Simulation summary

Within r²SCAN, wurtzite-stannite Cu₂MnSiSe₄ is found to have a root-mean-square displacement of copper atoms along a at 298 K of 0.134 angstrom, a square root of the b-axis mean-square displacement of Cu at 298 K of 0.140 angstrom, a u_rms,∥c(Cu, 298 K) of 0.128 angstrom, a root-mean-square displacement of manganese atoms along a at 298 K of 0.121 angstrom, a square root of the b-axis mean-square displacement of Mn at 298 K of 0.129 angstrom and a u_rms,∥c(Mn, 298 K) of 0.121 angstrom.
P-type carriers in monoclinic Sr₂ZnWO₆ was studied in r2SCAN + SOC, where its Seebeck coefficient (1e+18 cm⁻³ doping, 300 K) equals 662 μV/K, its Seebeck coefficient (1e+19 cm⁻³ doping, 300 K) equals 466 μV/K, its Seebeck coefficient (1e+20 cm⁻³ doping, 300 K) equals 285 μV/K and its Seebeck coefficient (1e+21 cm⁻³ doping, 300 K) equals 134 μV/K.